formula & space group & case & method & remark & result \\
\hline
clean W(110) & - & (cyclopentadienyl)tris(dimethylamido)hafnium adsorbed on a full inhibitor layer of CF3COOH (bound by CF3COOH → C2OF3* + O* + ½ H2; 3.4 per nm²), less one molecule per cell,, supercell area of 1.48 nm² & transition-state theory on optB88-vdW//r2SCAN+rVV10 & not checked against measurements; with estimated vibrations & molecular desorption activation energy from the local Arrhenius slope at 250 °C 1.63 eV; log10 of the first-order rate constant for molecular desorption in s⁻¹ at 150 °C 4.6; log10 of the first-order rate constant for molecular desorption in s⁻¹ at 250 °C 8.3; log10 of the first-order rate constant for molecular desorption in s⁻¹ at 350 °C 10.8 \\
fluorinated α-Al2O3(0001), with 15.3 F per nm² & - & ligand transfer F* + BCl3 → Cl* + BFCl2, which hands Cl to a top Al atom (originally bonded to 3 O and 3 F; already with 1 Cl in place of as many F), 1.37 nm² cell & ωB97M-V//r2SCAN+rVV10 & not checked against measurements; a surface atom is also pulled from its site; the product has a lower form & E_rxn, isolated reactants to isolated products 2.00 eV; E_des of the gaseous product 0.27 eV \\
HfO2 & Pca21 & H–H complex (H_i–H_i), most stable configuration of each charge state & r²SCAN & the pair may not be bound; not checked against measurements & relaxation volume of the defect with charge +2, electron chemical potential at the VBM 3.8 Å3; relaxation volume (charge state +2, electron reservoir at the CBM) 7.3 Å3; linear strain dependence of the formation energy under in-plane biaxial tension on (001), defect charge +2, Fermi level pinned at the valence band edge -65 meV/%; linear coefficient of E_f(ε) for uniaxial stress in the [100] direction, ε > 0 in tension, charge state +2, ε_F at the VBM -66 meV/% \\
O-doped rock-salt (Fm3̄m) GaN with 12.5% O on the anion sublattice and 4.17% charge-compensating vacancies on the cation sublattice & - & fully relaxed Ga46N42O6 supercell & r²SCAN & not checked against measurements & a-axis lattice constant 4.228 Å \\
Si32C16O48H32 model of organosilicate glass (SiCOH) in which one bridge in four is CH2 & - & reaction Si-C + H2 → Si-H + H-C of one molecule with one Si-C bond, single site chosen for a low-energy transition state: bond length 1.86 Å, Si under attack with 1 O and 3 C neighbors, departing C with 2 H and 2 Si neighbors and angles to the bond of 99°, 107° and 132° & r2SCAN on r2SCAN+rVV10 geometries & the same calculation in r2SCAN+rVV10 missed its lab check on reaction energies; the glass is a bond-switching model & energy change on reaction, starting from the free gas and the gas-free glass (negative when favoured) 0.46 eV \\
Cl substituting for Al at the coincidence interface of RuAl(110) with Ta-terminated WC-type TaN(0001) & - & one solute atom per 1.51 nm², matched at 6:10 surface cells, rotated by 24.7°, TaN strained by 1.6% and -0.5% & RPBE & the same calculation in r2SCAN missed its lab check; an idealized interface, with no sites tried inside the TaN; the conductor would break within itself first & free-surface minus interface segregation energy per solute atom (Rice-Wang, negative = embrittling), with the solute on the RuAl fracture surface -2.23 eV \\
surface reaction CH3(a) → CH2(a) + H(a) on Ir(111) with CH3 preadsorbed at 7.8 nm⁻² & - & A = 1.03 nm² & r2SCAN+rVV10//rev-vdW-DF2 & not checked against measurements; the layer rearranges into a higher form than its reference, and a lower one may exist; an adsorbed state may be short-lived & energy change of the surface reaction, each species adsorbed on its own -0.07 eV \\
low-density a-InGaZnO4 (ρ = 5.24 g/cm³) & - & O atom (bonded to 1 In, 1 Ga and 2 Zn; 2.99 Å from the defect) at an O vacancy (charge +2; the missing O was bonded to 1 In, 1 Ga and 2 Zn; nearest metals In at 2.3 Å, Zn at 2.4 Å, Zn at 2.5 Å, Ga at 2.8 Å and Zn at 3.4 Å) & r²SCAN & not checked against measurements; a learned potential made the glass; without the cell's charged background, about 0.2 eV higher per unit of positive charge; with the core hole its sign may differ & initial-state ΔBE(O 1s) vs. the O mean in the defect-free film 0.47 eV; O 1s binding energy shift in the initial-state approximation, relative to the same atom without the defect 0.41 eV \\
h-BN-like Al0.83Sc0.17N with 16.7% Gd substitution on the cation sublattice, layers constrained to be planar & - & relaxed lattice parameters and positions (zero stress), one Al32Sc8Gd8N48 SQS, no configurational averaging & HSE06 on r2SCAN+rVV10 geometries & not checked against measurements; 4f levels left out & valence band offset relative to the wurtzite phase (anion-aligned) 1.06 eV; CBM offset from the wurtzite phase with alignment at the anions -0.62 eV \\
gas-phase insertion pathway from CuI + SiH2 to Cu(SiH2I) & - & - & ωB97X-D3(BJ) & - & Cu···I separation in the product after cleavage of this bond 3.80 Å; Mayer bond index for the cleaved Cu-I bond in the product 0.04; r_Cu–Si (new bond, product geometry) 2.24 Å; Mayer bond order of the new Cu-Si bond in the product 1.06; r_Si–I (new bond, product geometry) 2.46 Å; Mayer bond order of the new Si-I bond in the product 1.07 \\
bare (100) face of MgO & - & surface Mg atom (bonded to 5 O, and to N of the adsorbate; level with the adsorbate-free surface's top heavy atom) beside intact adsorbed trisilylamine, coverage 0.71 × 10¹⁴ cm⁻² & HSE06 ΔSCF on r2SCAN+rVV10 geometries & its lab check passed, but had no case like this; at best metastable, as a reacted form is lower & binding energy offset of the magnesium 2p3/2 photoemission peak from the substrate's own peak 0.63 eV \\
CCHCHC/C49-TiSi2(021) (Si-terminated, a < c < b) & - & - & rev-vdW-DF2 & this method missed its lab check & formation energy referenced to gas-phase CH4 and H2 4.76 eV \\
the gas-phase dissociative ionization e⁻ + CF2CFCF2 → CF2=C=CF2⁺ + F + 2 e⁻ & - & parent molecule: pentafluoroallyl radical & CCSD(T)//ωB97X-D3(BJ) & not checked against measurements & thermodynamic threshold energy at 0 K 12.85 eV \\
gaseous Cu(hfac)⁺ & - & doublet, cation of: (hexafluoroacetylacetonato)copper & ωB97X-D3(BJ) & - & Hirshfeld charge on Cu 0.93 e; Hirshfeld charge on the hexafluoroacetylacetonato ligand 0.08 e; Hirshfeld atomic spin population of copper 0.57; Hirshfeld spin population on the hexafluoroacetylacetonato ligand 0.43 \\
carbon on Si sites in the B20 CoSi(001) / N-terminated TiN(111) coincidence interface & - & most energetically favourable site, 1 impurity atom per 1.15 nm², cell matching 6:15, misorientation 0°, strain on TiN 1.5%/-2.4% & r²SCAN & an idealized interface, with no sites tried inside the TiN; may not be fully relaxed; the host has moments that may be an artifact; the interface was relaxed in a higher electronic state & nearest N neighbor distance of the C solute 1.29 Å; Bader charge on the C solute atom -0.26 e; V_Vor(C solute) 10.3 Å3 \\
m-ZrO2(-111) hydroxylated with 4.5 bridging OH nm⁻² & - & reaction [C4H10O3P]H* + Hf(NMe2)4 → [C4H10O3P]Hf(NMe2)3* + HNMe2 (Hf(NMe2)4 = tetrakis(dimethylamido)hafnium) at a full inhibitor layer of butylphosphonic acid (bound by BuPO3H2 + OH* → PC4H10O3* + H2O; 4.5 per nm²), supercell area of 1.33 nm² & optB88-vdW//r2SCAN+rVV10 & not checked against measurements; a product has no bond to the surface, and might desorb; other bonds change too; the reference layer relaxed to a lower form; the separated products may be too high & ΔE, separated reactants → separated products -1.02 eV \\
bare TiN(100) & - & ordered monolayer of the phosphonic acid C4H11O3P (R-PO(OH)2 → RPO3H* + ½ H2, R = butyl), 3.74 molecules per nm², 1 per cell & optB88-vdW on rev-vdW-DF2 geometries & this kind of calculation missed its lab check; such changes were mostly too negative; noisy by about 0.05 eV & work function change upon coating 0.45 eV \\
wurtzite AlN containing 50 at.% yttrium relative to total cations & - & cell relaxed to zero stress, single Al24Y24N48 SQS, lowest-energy polarization inversion path found with no imposed uniformity, 48 f.u. & LDA & not checked against measurements & polarization reversal barrier 30.8 meV per formula unit \\
SiCl2OC(CH3)(CHC(CH3)(O))/NiSi(111) (Ni/Si termination) & - & - & RPBE//rev-vdW-DF2 & the same calculation in rev-vdW-DF2 missed its lab check; the surface itself rearranges & formation energy against CH4(g), H2O(g), SiH4(g), HCl(g) and H2(g) 3.84 eV \\
ScPt2Sn & Fm-3m & r2SCAN structure & PBEsol + Boltzmann transport with a constant mean free path & not checked against measurements; the lattice has imaginary phonons at 295 K in one or more functionals & [ρ(B) − ρ(0)]/ρ(0) (orbital, B ⊥ J, mean of three axes, Bλ = 100 T nm) 1.6 %; [ρ(B) − ρ(0)]/ρ(0) (orbital, B ⊥ J, mean of three axes, Bλ = 1000 T nm) 46 %; ordinary (orbital) longitudinal magnetoresistance averaged over three axes at a field–mean-free-path product of 100 T nm 0.93 %; ordinary (orbital) longitudinal magnetoresistance averaged over three axes at a field–mean-free-path product of 1000 T nm 20 % \\
gas-phase reaction Al(CH3CH(CH2)CH3)2Cl → Al(CH3CH(CH2)CH3)(CH3)Cl + CH3CHCH2 & - & - & optB88-vdW//PBE0-D3(BJ) & not checked against measurements & enthalpy of reaction at 298 K 72.6 kJ/mol \\
gaseous RuO2F⁺ & - & triplet, cation of: fluorodioxoruthenium & ωB97X-D3(BJ) & a ground state's spin is unsure & energy of zero-point vibrations 0.202 eV \\
Rh & Fm-3m & - & r²SCAN & not checked against measurements & total Fermi surface area, summed over both spins 94.8 Å⁻²; average Fermi velocity 7.03 ×10⁵ m/s; density of states at the Fermi level 1.22 states/(eV atom) \\
the reaction Ta((CH3)3CNH)(NH3)* → Ta((CH3)3CN)(NH3)* + H* on N-terminated ε-TaN(10-11) & - & - & r2SCAN+rVV10//rev-vdW-DF2 & the same calculation in rev-vdW-DF2 missed its lab check; the barrier may be too low, as DFT didn't follow the whole path & activation barrier relative to the adsorbed reactant 0.82 eV \\